Calculated properties

With transition-state theory on r2SCAN+rVV10, we obtain for the reaction C6H13S* + H* → HexSH at a full inhibitor layer of hexanethiol (bound by HexSH + OH* → C6H13S* + H2O; 4.2 per nm²) on non-crystalline HfO2 with 6.7 surface OH groups per square nanometer (lateral cell area: 1.19 nm²) (remark: this method missed its lab check on layers' densities and losses; one patch of a glass that a learned potential made) an Arrhenius activation energy Ea,f of the forward step, T = 250 °C of 0.31 eV, a base-10 logarithm of the forward frequency factor in s⁻¹ at 250 °C of 12.9, a log10 of the forward rate constant in s⁻¹ at 250 °C of 9.9, a base-10 logarithm of the reverse rate coefficient in s⁻¹ at 250 °C of 11.2, an Arrhenius activation energy for desorption of the gaseous product at 250 °C of 1.03 eV and a log10 of the pre-exponential factor for product desorption in s⁻¹ at 250 °C of 18.7.
Calculations on the reaction C5H15N2OSi* + H* → C5H16N2OSi at a full inhibitor layer of tris(dimethylamino)(methyl)silane (bound by SiMe(NMe2)3 + H* → SiC5H15N2* + C2H7N; 1.8 per nm²) on non-crystalline Al2O3 with 7.2 surface OH groups per square nanometer (lateral cell area: 1.11 nm²) with transition-state theory on r2SCAN+rVV10 (remark: this method missed its lab check on layers' densities and losses; one patch of a glass that a learned potential made; the slab has a lower form) yield an Arrhenius activation energy Ea,f of the forward step, T = 250 °C of 0.68 eV, a base-10 logarithm of the forward frequency factor in s⁻¹ at 250 °C of 14.0, a log10 of the forward rate constant in s⁻¹ at 250 °C of 7.4, a base-10 logarithm of the reverse rate coefficient in s⁻¹ at 250 °C of 12.8, an Arrhenius activation energy for desorption of the gaseous product at 250 °C of 1.13 eV and a log10 of the pre-exponential factor for product desorption in s⁻¹ at 250 °C of 18.8.